Calculated properties

Calculations on Cl6 Po1 Rb2 (1 0 1) [I4/m] (t$_{film}$ = 6.0 Å) with BEEF-vdW (remark: doubtful: it includes the strain energy of another functional's geometry) yield a surface energy σ of 0.1 J/m².